Simulation summary

1. Ta6 cluster adsorbed on clean TiN(100), most stable configuration found, no reaction with the surface: DFT (PBEsol) (remark: the same calculation in r2SCAN+rVV10 missed its lab check; a larger cell may hold a lower, longer shape) energy gain per atom on clustering of isolated adatoms (positive if clustering is favorable) 2.50 eV, E_(N−1) + E1 − EN (adsorbed clusters and isolated adatom) 3.55 eV, excess energy per atom relative to the bulk metal 1.70 eV, Eb/n relative to isolated gas-phase atoms (positive = bound) 7.23 eV, energy to split into supported clusters of 4 and 2 atoms 2.79 eV, energy to split into supported clusters of 3 and 3 atoms 4.63 eV
2. 2-atom Ir cluster on Ru(0001), with a full layer of H in fcc hollows, lowest-energy configuration found, surface reaction allowed: RPBE (remark: the same calculation in r2SCAN+rVV10 missed its lab check; it reacts with the surface, and a lower structure may well be missing) energy gain per atom on clustering of isolated adatoms (positive if clustering is favorable) 0.42 eV, excess energy per atom relative to the bulk metal 1.12 eV, Eb/n relative to isolated gas-phase atoms (positive = bound) 5.41 eV